First-principles data

We ran DFT (r2SCAN) on Sr2MgNi3Sn4 (P-4m2, tetragonal) and found that its wavelength (dip in reflectance) is 450 nm and its reflectance (dip in reflectance) is 34 %.
We ran DFT (r2SCAN) on Ni6Zn2CN (P4/mmm, tetragonal) and found that its wavelength (dip in reflectance) is 420 nm and its reflectance (dip in reflectance) is 26 %.
We ran DFT (r2SCAN) on LaPt2In2 (I4/mmm, tetragonal) and found that its wavelength (dip in reflectance) is 550 nm and its reflectance (dip in reflectance) is 36 %.
We ran DFT (r2SCAN) on Y2Cu3Au (Fmmm) and found that its wavelength (dip in reflectance) is 470 nm and its reflectance (dip in reflectance) is 39 %.
When HoRhSi (Pnma, orthorhombic) is calculated with DFT (r2SCAN), the wavelength (dip in reflectance) is 630 nm and the reflectance (dip in reflectance) is 42 %.
When Y2Co3Al14 (P63/mmc, hexagonal) is calculated with DFT (r2SCAN), the wavelength (dip in reflectance) is 400 nm and the reflectance (dip in reflectance) is 55 %.
When EuCu3Mn4O12 (Im-3) is calculated with r2SCAN+U, the wavelength (dip in reflectance) is 600 nm and the reflectance (dip in reflectance) is 23 %.
When CrAl4 (I4/m, tetragonal) is calculated with DFT (r2SCAN), the wavelength (dip in reflectance) is 500 nm and the reflectance (dip in reflectance) is 58 %.